{"compound": "orthorhombic Ag3Cu3Ga2", "space_group": "No. 47", "method": "PET-OMat-S (machine-learned potential)", "ΔEf [eV atom⁻¹]": 0.01}
{"compound": "tetragonal BCaPt3", "space_group": "No. 99", "method": "SCAN", "remark": "doubtful: it includes the strain energy of another functional's geometry", "ΔEf [eV atom⁻¹]": -0.83}